r²SCAN + spin-orbit coupling gives electron carriers in MgAl2Te4 [I-4] a thermoelectric power (TEP) at 900 K with doping of 1e+18 per cubic centimetre of -699 μV/K, a thermoelectric power (TEP) at 900 K with doping of 1e+19 per cubic centimetre of -501 μV/K, a thermoelectric power (TEP) at 900 K with doping of 1e+20 per cubic centimetre of -307 μV/K and a thermoelectric power (TEP) at 900 K with doping of 1e+21 per cubic centimetre of -141 μV/K.